| crystal | symmetry | case | theory | remark | total spin moment ms of the cell [Bohr magnetons] | maximum local spin moment [Bohr magnetons] |
|---|---|---|---|---|---|---|
| cubic AlFeCo2 | Fm-3m, cubic | neutral V_Fe defect, periodic cell with 32 atoms | DFT-PBEsol | - | 32.63 | 2.729 |
| clausthalite (lead selenide) | - | neutral Pb_i defect, periodic cell with 32 atoms | WC | doubtful | 0.134 | 0.017 |